DFT results

Crystal, Symmetry, System, Theory, Electron effective mass [m₀]
monoclinic C2H8N4O3, "P2_1/c, no. 14", under 0.5 GPa pressure, HSE06+D3(BJ), 3.05
monoclinic Al3Ga3S6TeSe2, "Cm, no. 8", (001) in-plane biaxial strain of +2%, DFT-LDA, 0.23
CuAgAl2S3Te, Cm, -, rMS-RPBEl, 0.23
CuIrSnSe4, Imma, -, r2SCAN meta-GGA, 0.36